## BaIn$_9$Ir$_2$ in P6/mmm, r2SCAN structure
HSE06 + Boltzmann transport with a constant mean free path results
remark: the same calculation in r2SCAN missed its lab check
apparent carrier density from the size of the mean Hall coefficient at 295 K: 0.540 ×10²² cm⁻³
Hall mobility at 295 K per nm of mean free path: 2.69 cm²/(V s)

## PdSn$_3$ in Cmce, r2SCAN structure, axes b < c < a
r²SCAN + Boltzmann transport with a constant mean free path results
remark: this method missed its lab check; the bands' parts of the mean Hall coefficient nearly cancel, so unequal scattering could change even its sign
apparent carrier density from the size of the mean Hall coefficient at 295 K: 4.46 ×10²² cm⁻³
Hall mobility at 295 K per nm of mean free path: 0.752 cm²/(V s)

## BaPdSb$_2$ in Cmcm, r2SCAN structure, axes a < c < b
LAK + Boltzmann transport with a constant mean free path results
remark: the same calculation in r2SCAN missed its lab check; without dispersion, so weakly bound layers or chains may lie too far apart; so anisotropic that a polycrystal's value can lie far from the mean
apparent carrier density from the size of the mean Hall coefficient at 295 K: 0.895 ×10²² cm⁻³
Hall mobility at 295 K per nm of mean free path: 2.42 cm²/(V s)

## Al$_8$Mo$_3$ in C2/m, r2SCAN structure, axes b < a < c
LAK + Boltzmann transport with a constant mean free path results
remark: the same calculation in r2SCAN missed its lab check; its Fermi surface is small, so slight doping could change this greatly; it has a gap, or nearly one, in some functional, so may be no metal
apparent carrier density from the size of the mean Hall coefficient at 295 K: 0.0335 ×10²² cm⁻³
Hall mobility at 295 K per nm of mean free path: 3.79 cm²/(V s)

## D024 TiPt3 in P63/mmc, r2SCAN structure
PBEsol + Boltzmann transport with a constant mean free path results
remark: the same calculation in r2SCAN missed its lab check
apparent carrier density from the size of the mean Hall coefficient at 295 K: 0.296 ×10²² cm⁻³
Hall mobility at 295 K per nm of mean free path: 3.18 cm²/(V s)

## Hg$_2$Mg in I4/mmm, r2SCAN structure
PBEsol + Boltzmann transport with a constant mean free path results
remark: the same calculation in r2SCAN missed its lab check
apparent carrier density from the size of the mean Hall coefficient at 295 K: 31.7 ×10²² cm⁻³
Hall mobility at 295 K per nm of mean free path: 0.151 cm²/(V s)

## Li$_3$Tl in Fm$\bar{3}$m, r2SCAN structure
PBEsol + Boltzmann transport with a constant mean free path results
remark: the same calculation in r2SCAN missed its lab check
apparent carrier density from the size of the mean Hall coefficient at 295 K: 10.0 ×10²² cm⁻³
Hall mobility at 295 K per nm of mean free path: 0.602 cm²/(V s)

## CsCl-type MgRh in Pm$\bar{3}$m, r2SCAN structure
r²SCAN+SOC + Boltzmann transport with a constant mean free path results
remark: the same calculation in r2SCAN missed its lab check
apparent carrier density from the size of the mean Hall coefficient at 295 K: 6.54 ×10²² cm⁻³
Hall mobility at 295 K per nm of mean free path: 1.23 cm²/(V s)

## Rh8Zn5B4 in Cmmm, r2SCAN structure, axes c < a < b
r²SCAN + Boltzmann transport with a constant mean free path results
remark: this method missed its lab check; so anisotropic that a polycrystal's value can lie far from the mean
apparent carrier density from the size of the mean Hall coefficient at 295 K: 3.65 ×10²² cm⁻³
Hall mobility at 295 K per nm of mean free path: 0.917 cm²/(V s)

## eta-AuSn$_4$ in Ccce, r2SCAN structure, axes c < a < b
HSE06 + Boltzmann transport with a constant mean free path results
remark: the same calculation in r2SCAN missed its lab check
apparent carrier density from the size of the mean Hall coefficient at 295 K: 23.1 ×10²² cm⁻³
Hall mobility at 295 K per nm of mean free path: 0.190 cm²/(V s)

## Lu7Te in Cmcm, r2SCAN structure, axes a < b < c
r²SCAN+SOC + Boltzmann transport with a constant mean free path results
remark: the same calculation in r2SCAN missed its lab check; a lower, magnetic state may exist; so anisotropic that a polycrystal's value can lie far from the mean
apparent carrier density from the size of the mean Hall coefficient at 295 K: 0.863 ×10²² cm⁻³
Hall mobility at 295 K per nm of mean free path: 2.55 cm²/(V s)

## Ni4B3 in C2/c, r2SCAN structure, axes b < a < c
HSE06 + Boltzmann transport with a constant mean free path results
remark: the same calculation in r2SCAN missed its lab check
apparent carrier density from the size of the mean Hall coefficient at 295 K: 5.28 ×10²² cm⁻³
Hall mobility at 295 K per nm of mean free path: 0.661 cm²/(V s)

## In$_3$Pd$_2$ in P$\bar{3}$m1, r2SCAN structure
HSE06 + Boltzmann transport with a constant mean free path results
remark: the same calculation in r2SCAN missed its lab check
apparent carrier density from the size of the mean Hall coefficient at 295 K: 2.73 ×10²² cm⁻³
Hall mobility at 295 K per nm of mean free path: 1.57 cm²/(V s)

## LuMo$_6$S$_8$ in R$\bar{3}$, r2SCAN structure
HSE06 + Boltzmann transport with a constant mean free path results
remark: the same calculation in r2SCAN missed its lab check; so anisotropic that a polycrystal's value can lie far from the mean
apparent carrier density from the size of the mean Hall coefficient at 295 K: 0.396 ×10²² cm⁻³
Hall mobility at 295 K per nm of mean free path: 3.32 cm²/(V s)

## AgAlLi$_2$ in F$\bar{4}$3m, r2SCAN structure
LAK + Boltzmann transport with a constant mean free path results
remark: the same calculation in r2SCAN missed its lab check
apparent carrier density from the size of the mean Hall coefficient at 295 K: 9.99 ×10²² cm⁻³
Hall mobility at 295 K per nm of mean free path: 0.705 cm²/(V s)

## Rh3Te8 in R-3, r2SCAN structure
PBEsol + Boltzmann transport with a constant mean free path results
remark: the same calculation in r2SCAN missed its lab check; without dispersion, so weakly bound layers or chains may lie too far apart; so anisotropic that a polycrystal's value can lie far from the mean
apparent carrier density from the size of the mean Hall coefficient at 295 K: 0.352 ×10²² cm⁻³
Hall mobility at 295 K per nm of mean free path: 4.67 cm²/(V s)

## RuSiZr in P$\bar{6}$2m, r2SCAN structure
r²SCAN+SOC + Boltzmann transport with a constant mean free path results
remark: the same calculation in r2SCAN missed its lab check; so anisotropic that a polycrystal's value can lie far from the mean
apparent carrier density from the size of the mean Hall coefficient at 295 K: 1.96 ×10²² cm⁻³
Hall mobility at 295 K per nm of mean free path: 2.09 cm²/(V s)

## Pt5Al3 in Pbam, r2SCAN structure, axes c < a < b
LAK + Boltzmann transport with a constant mean free path results
remark: the same calculation in r2SCAN missed its lab check
apparent carrier density from the size of the mean Hall coefficient at 295 K: 1.11 ×10²² cm⁻³
Hall mobility at 295 K per nm of mean free path: 2.83 cm²/(V s)

## anti-CdI2-type OTi$_2$, r2SCAN structure
HSE06 + Boltzmann transport with a constant mean free path results
remark: the same calculation in r2SCAN missed its lab check
apparent carrier density from the size of the mean Hall coefficient at 295 K: 2.54 ×10²² cm⁻³
Hall mobility at 295 K per nm of mean free path: 1.54 cm²/(V s)

## C$_4$NiSc$_3$ in Immm, r2SCAN structure, axes a < b < c
LAK + Boltzmann transport with a constant mean free path results
remark: the same calculation in r2SCAN missed its lab check; the mean Hall coefficient's sign depends on the scattering that is assumed; so anisotropic that a polycrystal's value can lie far from the mean
apparent carrier density from the size of the mean Hall coefficient at 295 K: 2.89 ×10²² cm⁻³
Hall mobility at 295 K per nm of mean free path: 0.695 cm²/(V s)

## Au$_4$Lu in I4/m, r2SCAN structure
r²SCAN+SOC + Boltzmann transport with a constant mean free path results
remark: the same calculation in r2SCAN missed its lab check
apparent carrier density from the size of the mean Hall coefficient at 295 K: 2.56 ×10²² cm⁻³
Hall mobility at 295 K per nm of mean free path: 1.47 cm²/(V s)

## Ba in Im$\bar{3}$m, r2SCAN structure
LAK + Boltzmann transport with a constant mean free path results
remark: the same calculation in r2SCAN missed its lab check; the structure isn't fully relaxed
apparent carrier density from the size of the mean Hall coefficient at 295 K: 1.09 ×10²² cm⁻³
Hall mobility at 295 K per nm of mean free path: 2.30 cm²/(V s)

## BTi in Pnma, r2SCAN structure, axes b < c < a
PBEsol + Boltzmann transport with a constant mean free path results
remark: the same calculation in r2SCAN missed its lab check; so anisotropic that a polycrystal's value can lie far from the mean
apparent carrier density from the size of the mean Hall coefficient at 295 K: 7.18 ×10²² cm⁻³
Hall mobility at 295 K per nm of mean free path: 0.832 cm²/(V s)

## MoZn$_7$ in Fm$\bar{3}$m, r2SCAN structure
LAK + Boltzmann transport with a constant mean free path results
remark: the same calculation in r2SCAN missed its lab check
apparent carrier density from the size of the mean Hall coefficient at 295 K: 2.41 ×10²² cm⁻³
Hall mobility at 295 K per nm of mean free path: 1.67 cm²/(V s)